First-principles data

r2SCAN+rVV10 predicts that tetragonal Te$_{4}$Ti$_{4}$V in I4/m has a density of 6.57 g/cm³, an energy above competing phases of 4 meV/atom, a cohesive energy of 4.59 eV/atom and a states at Fermi level of 0.51 per eV per atom.
r²SCAN gives BaCu3SbO5 in Immm a density of 5.45 g/cm³, an energy above competing phases of 240 meV/atom and a cohesive energy of 4.28 eV/atom.
r²SCAN predicts that monoclinic Cu$_{2}$InNi in C2/m (spin-unpolarized) has a density of 8.84 g/cm³, a cohesive energy of 3.80 eV/atom and a states at Fermi level of 0.385 per eV per atom.
r2SCAN+rVV10 gives rhombohedral Ag$_{3}$Sb$_{2}$Sc in R-3m a density of 7.24 g/cm³, an energy above competing phases of 193 meV/atom, a cohesive energy of 3.40 eV/atom and a states at Fermi level of 0.24 per eV per atom.
r2SCAN+rVV10 predicts that hexagonal As$_{3}$NbNi$_{2}$ in P6$_{3}$/mmc has a density of 7.97 g/cm³, an energy above competing phases of 3 meV/atom, a cohesive energy of 4.78 eV/atom and a states at Fermi level of 0.36 per eV per atom.
r2SCAN+rVV10 gives rhombohedral Al$_{2}$MoTe$_{4}$ in R-3m a density of 5.28 g/cm³, an energy above competing phases of 201 meV/atom and a cohesive energy of 3.61 eV/atom.
r²SCAN gives hexagonal CCoMg in P6$_{3}$/mmc a density of 4.61 g/cm³, an energy above competing phases of 301 meV/atom, a cohesive energy of 4.38 eV/atom and a states at Fermi level of 0.53 per eV per atom.
r²SCAN gives tetragonal Se$_{4}$Zr$_{5}$ in I4/m a density of 6.40 g/cm³, an energy above competing phases of 108 meV/atom, a cohesive energy of 5.56 eV/atom and a states at Fermi level of 0.64 per eV per atom.
PBEsol predicts that orthorhombic MnMoN in Pmn2$_{1}$ has a density of 8.45 g/cm³, an energy above competing phases of 97 meV/atom and a states at Fermi level of 0.46 per eV per atom.
r2SCAN+U predicts that monoclinic F$_{8}$Mn$_{2}$Na$_{8}$O$_{3}$Zn in Cm has a density of 3.65 g/cm³ and an energy above competing phases of 43 meV/atom.
r2SCAN+rVV10 predicts that monoclinic O$_{6}$Rh$_{2}$SnZn in Cm (spin-unpolarized) has a density of 7.14 g/cm³ and a cohesive energy of 4.74 eV/atom.
r²SCAN predicts that tetragonal LaO$_{5}$ScSr$_{2}$ in P4/mmm has a density of 5.18 g/cm³, an energy above competing phases of 102 meV/atom and a cohesive energy of 6.21 eV/atom.
r2SCAN+D4 predicts that triclinic C$_{14}$H$_{6}$N$_{6}$Se in P-1 has a density of 1.93 g/cm³ and an energy above competing phases of 282 meV/atom.
r²SCAN gives RaSnWO6 in P21/m a density of 7.44 g/cm³, an energy above competing phases of 94 meV/atom and a cohesive energy of 5.72 eV/atom.
r2SCAN+rVV10 predicts that orthorhombic CuS$_{4}$SbTi in Pnma has a density of 4.21 g/cm³, an energy above competing phases of 4 meV/atom and a cohesive energy of 4.30 eV/atom.
r²SCAN predicts that AlTa3N6 in Cm has a density of 8.44 g/cm³, an energy above competing phases of 140 meV/atom and a cohesive energy of 6.82 eV/atom.